DFT results

Sn4C3Ge (P3m1) by LDA -> density of states within about 0.2 eV of the Fermi level 0.264 states/eV per atom
SrHfO3 (P4mm), at 10 GPa by PET-OMAD-S (machine-learned potential) -> volume 13 Å³/atom
Fe2Co2Pd3 (I4mm) by GGA-PBE -> density of states within about 0.2 eV of the Fermi level 0.865 states/eV per atom, spin polarisation near the Fermi level -65.00 %, largest spin moment on one atom 2.877 μB
high-temperature clinoenstatite (MgSiO3) (C2/c) by PW91 (remark: doubtful: it includes the strain energy of another functional's geometry) -> formation energy -2.8 eV/atom [experimental value: MgSiO3 (α1): formation enthalpy = -1548.9 kJ/mol (298 K)]
MnFe2 (C2/m), +0.75% biaxial strain in the (001) plane by GGA-PBEsol -> lattice constant a 7.773 Å, lattice constant b 3.467 Å, lattice constant c 2.443 Å, density 8.817 g/cm³, mean distance to the nearest neighbour 2.426 Å, shortest distance from Fe to its first shell of neighbours 2.417 Å
In2NP (P-6m2) by rVV10 (remark: doubtful) -> density of states within about 0.2 eV of the Fermi level 0.240 states/eV per atom
CuGaW2O8 (P2), +0.75% shear strain between [001] and [010] by GGA-PBEsol -> mean distance to the nearest neighbour 1.890 Å, shortest distance from Cu to its first shell of neighbours 2.039 Å, longest distance from Cu to its first shell of neighbours 2.192 Å
ordered In0.5Ga0.5Sb (P3m1) by BLYP+D3 -> elastic constant C44 17.99 GPa, Poisson's ratio (Hill average) 0.262, Vickers hardness (empirical estimate) 3.423 GPa, longitudinal speed of sound in a polycrystal 3.661 km/s, transverse speed of sound in a polycrystal 2.081 km/s, elastic Debye temperature 212.7 K
SnO2 (P42/nmc) by GGA-PBE -> computed band gap 1.1 eV [experimental value: SnO2 (rutile, P42/mnm): band gap = 3.59 eV]
Cd3SSeTe (Cc) by GGA-PBE -> density 5.233 g/cm³, mean distance to the nearest neighbour 2.640 Å, lattice constant a 7.643 Å, lattice constant b 13.27 Å, lattice constant c 7.641 Å, β of the conventional cell 109.4 °
B4 MgO by GW (G0W0 from PBE) -> computed band gap 5.7 eV [experimental value: MgO (rock-salt, Fm-3m): band gap = 7.8 eV (approximate)]
Ga2AlSb3 (I-4m2) by AM05 -> bulk modulus 50 GPa
Ga2AsSb (R3m), +1.5% uniaxial strain along [0001] by GGA-PBE -> computed band gap 0.0 eV [experimental value: unstrained GaAs0.5Sb0.5 (alloy, F-43m): band gap = 0.81 eV]
In2AlAs3 (P3m1) by GGA-PBEsol -> volume 26 Å³/atom
BaSc2SnO6 (R32) by GGA-PBE -> density 5.293 g/cm³, mean distance to the nearest neighbour 2.066 Å, lattice constant a 5.732 Å, lattice constant c 14.62 Å, mean distance from the Sn site to its 3 nearest neighbours 2.006 Å
K3TaNb2O9 (P4mm) by PET-OMat-S (machine-learned potential) -> volume 13 Å³/atom